Computed values

formula; space group; theory; result
MgNi2Cu3; P6/mmm; DFT-r2SCAN; "plasma frequency ωp 4.88 eV; √⟨v_F²⟩ 5.25 ×10⁵ m/s; product of electrical resistivity ρ and carrier mean free path λ 11.5 ×10⁻¹⁶ Ω m²; minimum unscreened plasma frequency 4.46 eV; largest principal plasma frequency 5.08 eV; product of bulk resistivity and mean free path (ρ0λ) along the optimal axis 10.7 ×10⁻¹⁶ Ω m²"
C13H10ClFO3S2; P-1; r2SCAN+rVV10; "electron effective mass for density of states calculations 3.8 m_0; effective density of states at the conduction band edge at room temperature 1.8e+20 cm^-3; energy separation between the two lowest conduction bands 0.28 eV; mh* 10 m_0; effective hole mass for density of states calculations 8.4 m_0; effective density of states for holes at room temperature 6.1e+20 cm^-3"